Simulation summary

Formula  Method  Remark  Result
bcc Li (110)/orthorhombic FeAl$_6$ (111)  r2SCAN+rVV10  -  work of separation 1.67 J m-2; shortest film–substrate distance 2.60 angstrom; contact potential difference (CPD) -1.08 eV
pyrite-type PdSb$_2$ (110)/α-W (110), lattice match 3  r2SCAN+rVV10  -  work of separation 3.36 J m-2; shortest film–substrate distance 2.66 angstrom; contact potential difference (CPD) -0.642 eV
B2 VTc (100)/monoclinic Ga$_2$Se$_3$ (010)  r2SCAN+rVV10  this method failed a lab check: work of separation  work of separation 2.51 J m-2
cubic KCl (100)/rhombohedral NaRhO$_2$ (10$\bar{1}$4)  r2SCAN+rVV10  -  work of separation 0.435 J m-2; shortest film–substrate distance 2.52 angstrom; interfacial dipole -1.04 eV
tetragonal Ti$_2$N (210)/tetragonal MgAs$_4$ (100)  r2SCAN+rVV10  this method failed a lab check: work of separation  work of separation 2.54 J m-2
α-Al (100)/oP$_{10}$-CrB$_4$ (101)  r2SCAN+rVV10  -  work of separation 2.58 J m-2; shortest film–substrate distance 2.24 angstrom; contact potential difference (CPD) -1.05 eV
orthorhombic Cu$_3$Ge (001)/hexagonal GaN (10$\bar{1}$0)  r2SCAN+rVV10  this method failed a lab check: work of separation  work of separation 1.66 J m-2
hexagonal Ru (10$\bar{1}$0)/AlB2-type YSi$_2$ (10$\bar{1}$0), lattice match 3  r2SCAN+rVV10  -  work of separation 4.23 J m-2; shortest film–substrate distance 2.35 angstrom; contact potential difference (CPD) 0.292 eV
Pm-3m ScPt(110) on Pn-3m SiC2N4(110)  r2SCAN+rVV10  this method failed a lab check: work of separation  work of separation 0.793 J m-2
cubic ScS (100)/orthorhombic Ca$_2$Si (001)  r2SCAN+rVV10  this method failed a lab check: work of separation  work of separation 0.913 J m-2
cubic BaZrO$_3$ (110)/tetragonal ZnSnAs$_2$ (110)  r2SCAN+rVV10  -  work of separation 1.18 J m-2; shortest film–substrate distance 2.04 angstrom; interfacial dipole -1.24 eV
bcc Li (100)/fcc Rh (100)  r2SCAN+rVV10  -  work of separation 3.29 J m-2; shortest film–substrate distance 2.56 angstrom; contact potential difference (CPD) -2.10 eV
rhombohedral BaTiO$_3$ (11$\bar{2}$0)/stannite Ag$_2$ZnSnS$_4$ (001), lattice match 2  r2SCAN+rVV10  -  work of separation 0.573 J m-2; shortest film–substrate distance 2.20 angstrom
rhombohedral Ni$_3$S$_2$ (10$\bar{1}$1)/face-centered cubic Ag (100)  r2SCAN+rVV10  -  work of separation 1.56 J m-2; shortest film–substrate distance 2.55 angstrom; contact potential difference (CPD) 0.348 eV
perovskite YScO$_3$ (001)/cubic Si (110), lattice match 2  r2SCAN+rVV10  -  work of separation 2.04 J m-2; shortest film–substrate distance 1.73 angstrom; interfacial dipole -1.71 eV
tetragonal TaAs (101)/trigonal Li$_2$CeN$_2$ (10$\bar{1}$1)  r2SCAN+rVV10  this method failed a lab check: work of separation  work of separation 2.08 J m-2
Im-3m Mo(110) on I4/mmm Hf3Te2(001)  r2SCAN+rVV10  -  work of separation 1.65 J m-2; shortest film–substrate distance 2.72 angstrom; contact potential difference (CPD) 0.690 eV
cubic ZrN (100)/fcc Cu (111), lattice match 2  r2SCAN+rVV10  -  work of separation 2.46 J m-2; shortest film–substrate distance 2.38 angstrom; contact potential difference (CPD) -2.85 eV
cubic CoSi$_2$ (111)/rhombohedral Bi$_2$Te$_2$S (0001)  r2SCAN+rVV10  this method failed a lab check: work of separation  work of separation 0.408 J m-2
cubic BaO (100)/cubic SrTiO$_3$ (100), lattice match 2  r2SCAN+rVV10  -  work of separation 1.08 J m-2; shortest film–substrate distance 1.85 angstrom; interfacial dipole -2.65 eV
hexagonal NbB$_2$ (0001)/cubic Co$_2$MnSi (110), lattice match 2  r2SCAN+rVV10  -  work of separation 4.88 J m-2; shortest film–substrate distance 2.47 angstrom; contact potential difference (CPD) -0.148 eV
antiperovskite Ti$_3$InN (110)/hexagonal WS$_2$ (0001)  r2SCAN+rVV10  this method failed a lab check: work of separation  work of separation 1.80 J m-2
eulytite-type Bi$_4$Ge$_3$O$_{12}$ (110)/rhombohedral NaLuS$_2$ (10$\bar{1}$1)  r2SCAN+rVV10  -  work of separation 1.15 J m-2; shortest film–substrate distance 2.08 angstrom; interfacial dipole 0.105 eV
cubic Fe$_3$O$_4$ (110)/cubic MgAg (110)  r2SCAN+rVV10  -  work of separation 2.08 J m-2; shortest film–substrate distance 1.98 angstrom; contact potential difference (CPD) 1.02 eV